PbOs2O6 (space group R-3m, rhombohedral) was studied in r2SCAN linear response, where its spin-wave velocity (linear response) equals 150.0 km/s.